formula, method, result
the reaction CH2C(O)O* → CHC(O)O* + H* on Ir(111), rev-vdW-DF2, "dTS(C-H), breaking bond 1.48 Å; magnitude of the TS imaginary frequency with the slab atoms held fixed 681 cm⁻¹; net Bader charge of the adsorbate at the transition state -0.59 e; ΔZPE‡ (forward) -0.14 eV"
CH₃C(C)CH₂(ads) → CH₃C(C)CH(ads) + H(ads) on the Ru(10-11) surface, rev-vdW-DF2, "dTS(C-H), breaking bond 1.56 Å; magnitude of the TS imaginary frequency with the slab atoms held fixed 911 cm⁻¹; net Bader charge of the adsorbate at the transition state -0.82 e; ΔZPE‡ (forward) -0.13 eV"
the reaction CH3C* + O* → CH2C* + OH* on Rh(211), rev-vdW-DF2, "dTS(C-H), breaking bond 1.45 Å; H-O bond length in the transition state (forming bond) 1.19 Å; magnitude of the TS imaginary frequency with the slab atoms held fixed 1380 cm⁻¹; net Bader charge of the adsorbate at the transition state -0.81 e; ΔZPE‡ (forward) -0.16 eV"
the reaction CH2C(O)CHC(CH)O* → CH2C(O)CHC(C)O* + H* on Mo(321), rev-vdW-DF2, "dTS(C-H), breaking bond 1.50 Å; magnitude of the TS imaginary frequency with the slab atoms held fixed 969 cm⁻¹; net Bader charge of the adsorbate at the transition state -2.49 e; ΔZPE‡ (forward) -0.11 eV"